First-principles data

We ran r2SCAN+rVV10 on Bi2CaI4 (No. 11) and found that its net spin moment is 0.00 μB/atom.

We ran r²SCAN on EuLu2Pt2 (No. 65) and found that its net spin moment is 0.00 μB/atom.

When Ba3V2O8 (barium orthovanadate) (No. 166) is calculated with r²SCAN, the net spin moment is 0.00 μB/atom.

When RbInSe2 (rubidium indium diselenide) (No. 15) is calculated with r2SCANh, the net spin moment is 0.00 μB/atom.

When F4KMo (No. 43) is calculated with r²SCAN, the net spin moment is 0.00 μB/atom.

When AsMg3Sb (No. 186) is calculated with HSE06+D3, the net spin moment is 0.00 μB/atom.

We ran r²SCAN on LuMn2Si2 (No. 139) and found that its net spin moment is 0.00 μB/atom.

When RbMnF4 (C2/c) is calculated with r²SCAN (remark: the magnetic order is undecided), the net spin moment is 0.67 μB/atom.

When Ba2HgO6W (No. 87) is calculated with r²SCAN, the net spin moment is 0.00 μB/atom.

We ran r2SCAN+U on CuCo2O4 (copper cobaltite) (No. 141) (remark: the magnetic order is undecided) and found that its net spin moment is 0.00 μB/atom.

When NaSrBiO3 (Cc) is calculated with r2SCAN+rVV10, the net spin moment is 0.00 μB/atom.

When KMn2RhO6 (P63/mcm) is calculated with r²SCAN, the net spin moment is 0.00 μB/atom.